First-principles data

At the GGA-PBEsol level, the (110) surface of NpSe (Fm-3m) (8.0 Å film) shows a density of states within about 0.2 eV of the Fermi level of 3.870 states/eV per atom, a spin polarisation near the Fermi level of 91.25 % and a largest spin moment on one atom of 3.841 μB.